Cs$_{2}$SCl$_{4}$ in I4/mmm by r2SCAN+rVV10 → atomic volume 35.7 Å³ per atom